DFT results

Cd2SeTe3Zn2 in R3m, no. 160 / PET-OMAD-S (machine-learned potential) / V/N: 29.5 Å3/atom
S3Te2Zn5 in C2, no. 5, neutral vacant Zn site (site 3 of 3), 40-atom supercell, referenced to the pure elements / PET-OMAD-S+D3(BJ) (machine-learned potential) / ΔEf: 2.26 eV
AuCuSn8 in C222, no. 21 / revPBE / D(E) averaged from about 0.4 eV below to about 0.4 eV above EF: 0.420 states/eV per atom
olivine-type Mn2SiS4 in Pnma, Sb substituting for Si, 1 in 4 / PBEsol (remark: not the ground state; doubtful: the moment doesn't fit the electron count, so bands are partly filled on this k-mesh) / computed E_LUMO − E_HOMO: 0.000 eV
rutile cobalt difluoride (001), film 8.0 angstroms in thickness / PBE+U / maximum site-projected spin moment: 2.773 Bohr magnetons
GaH2O4Y in Pm, no. 6 / AM05 (remark: doubtful: it includes the strain energy of another functional's geometry) / formation energy: -2.01 eV atom⁻¹
Cu2ZnZr3 in Fd-3m, no. 227, neutral Zn antisite on the Zr site, 24-atom supercell, referenced to the pure elements / revTPSS (remark: doubtful: it includes the strain energy of another functional's geometry) / ΔEf: 0.08 eV
Mg3Sc in Imm2 / LDA / computed band gap: 0.00 eV